trigonal CrNaFr2H6 [P-3m1]; r²SCAN; nearest-neighbour Cr–H distance 1.76 Å; nearest-neighbour Na–H distance 2.27 Å; nearest-neighbour Fr–H distance 3.23 Å
hexagonal InAuTm [P-62m]; r²SCAN; nearest-neighbour Au–In distance 2.80 Å; nearest-neighbour Tm–Au distance 3.04 Å
CaZn4Al2 [I4/mmm]; r²SCAN; minimum Al–Al interatomic distance 2.60 Å; minimum Zn–Zn interatomic distance 2.61 Å; nearest-neighbour Ca–Zn distance 2.95 Å
tetragonal ZrTlFr2OF5 [I4mm]; r²SCAN; nearest-neighbour Zr–O distance 1.89 Å; nearest-neighbour Zr–F distance 2.07 Å; nearest-neighbour Tl–O distance 2.50 Å; nearest-neighbour Fr–F distance 3.36 Å
Pb2ZnO2Br2 [C2/m]; r2SCAN+rVV10; nearest-neighbour Zn–O distance 1.88 Å; nearest-neighbour Pb–O distance 2.34 Å; nearest-neighbour Zn–Br distance 2.84 Å
monoclinic C6H8BrN3O2 [P21/c]; r2SCAN+rVV10; nearest-neighbour C–H distance 1.08 Å; nearest-neighbour O–N distance 1.24 Å; nearest-neighbour C–N distance 1.34 Å; nearest-neighbour C–Br distance 1.97 Å
orthorhombic uranyl metavanadate [Pnma]; r²SCAN; nearest-neighbour V–O distance 1.65 Å; nearest-neighbour U–O distance 1.76 Å
tetragonal Zn7MgY2 [P-4m2]; r²SCAN; minimum Zn–Zn interatomic distance 2.41 Å; nearest-neighbour Mg–Zn distance 2.64 Å; nearest-neighbour Y–Zn distance 3.11 Å
orthorhombic Tl2KI3 [Immm]; r2SCAN+rVV10; nearest-neighbour K–I distance 3.48 Å; nearest-neighbour Tl–I distance 3.48 Å
hexagonal CuSc3C2 [P63/mmc]; r²SCAN; nearest-neighbour Sc–C distance 2.20 Å; nearest-neighbour Sc–Cu distance 2.91 Å
cubic AgPd4La [F-43m]; r²SCAN; minimum Pd–Pd interatomic distance 2.68 Å; nearest-neighbour La–Pd distance 3.16 Å; nearest-neighbour Pd–Ag distance 3.16 Å
Nb3Fe8Pt [P3m1]; r²SCAN; minimum Fe–Fe interatomic distance 2.39 Å; nearest-neighbour Nb–Fe distance 2.75 Å; nearest-neighbour Fe–Pt distance 2.78 Å
rhombohedral Ti6CSb [R-3]; r²SCAN; nearest-neighbour Ti–C distance 2.09 Å; nearest-neighbour Ti–Sb distance 2.87 Å
rhombohedral CdHgPo2 [R3m]; r2SCAN+rVV10; nearest-neighbour Cd–Po distance 2.90 Å; nearest-neighbour Hg–Po distance 2.91 Å
rhombohedral Tl11K8 [R-3c]; r²SCAN; minimum Tl–Tl interatomic distance 3.08 Å; nearest-neighbour K–Tl distance 3.56 Å
monoclinic PdNi2Se6 [C2/m]; r2SCAN+rVV10; nearest-neighbour Ni–Se distance 2.37 Å; nearest-neighbour Pd–Se distance 2.50 Å
monoclinic RhAg2CaF8 [P2/m]; r²SCAN; nearest-neighbour Rh–F distance 1.95 Å; nearest-neighbour Ca–F distance 2.23 Å; nearest-neighbour Ag–F distance 2.25 Å
Bi2MnScO6 [C2/c]; r2SCAN+U; nearest-neighbour Mn–O distance 1.92 Å; nearest-neighbour Sc–O distance 2.03 Å; nearest-neighbour Bi–O distance 2.17 Å
monoclinic Ru2Y3La2 [C2/m]; r²SCAN; nearest-neighbour La–Ru distance 2.70 Å; nearest-neighbour Y–Ru distance 2.86 Å
orthorhombic Gd3SiSe2 [Immm]; r2SCAN+rVV10; nearest-neighbour Gd–Si distance 2.86 Å; nearest-neighbour Gd–Se distance 2.91 Å
tetragonal Rh5MgCa2B2 [P4/mbm]; r²SCAN; nearest-neighbour Rh–B distance 2.17 Å; nearest-neighbour Ca–B distance 2.76 Å; nearest-neighbour Mg–Rh distance 2.76 Å
orthorhombic ZnPt2Mg2Si [Ibam]; r²SCAN; nearest-neighbour Pt–Si distance 2.37 Å; minimum Zn–Zn interatomic distance 2.62 Å; nearest-neighbour Mg–Pt distance 2.80 Å
orthorhombic ScSe2H [Pmn21]; r2SCAN+rVV10; nearest-neighbour H–Se distance 1.47 Å; nearest-neighbour Sc–Se distance 2.66 Å
tetragonal Pt3Pd12Ru [P4/mmm]; r²SCAN; minimum Pd–Pd interatomic distance 2.74 Å; nearest-neighbour Ru–Pd distance 2.74 Å; nearest-neighbour Pd–Pt distance 2.76 Å
cubic AuSc3C [Pm-3m]; r²SCAN; nearest-neighbour Sc–C distance 2.24 Å; nearest-neighbour Sc–Au distance 3.16 Å
monoclinic Bi2Ba4As [C2/m]; r2SCAN+rVV10; nearest-neighbour Ba–As distance 3.24 Å; nearest-neighbour Ba–Bi distance 3.61 Å
trigonal SnAlS2 [P3m1]; r2SCAN+rVV10; nearest-neighbour Al–S distance 2.36 Å; nearest-neighbour Sn–S distance 2.56 Å
tetragonal In3Zn4AgLa2 [P-4m2]; r²SCAN; nearest-neighbour Zn–In distance 2.59 Å; nearest-neighbour Ag–Zn distance 2.68 Å; nearest-neighbour La–In distance 3.42 Å
orthorhombic FeWB2 [Pnma]; r²SCAN; minimum B–B interatomic distance 1.77 Å; nearest-neighbour Fe–B distance 2.02 Å; nearest-neighbour W–B distance 2.35 Å
Zr2PtCu [P21/m]; r²SCAN; nearest-neighbour Pt–Cu distance 2.72 Å; nearest-neighbour Zr–Cu distance 2.77 Å; nearest-neighbour Zr–Pt distance 2.77 Å
orthorhombic CuRuLa2 [Amm2]; r²SCAN; nearest-neighbour Ru–Cu distance 2.71 Å; nearest-neighbour La–Cu distance 2.99 Å; nearest-neighbour La–Ru distance 2.99 Å
rhombohedral Fe2MgCu3O8 [R-3m]; r2SCAN+U; nearest-neighbour Fe–O distance 1.88 Å; nearest-neighbour Cu–O distance 1.99 Å; nearest-neighbour Mg–O distance 2.05 Å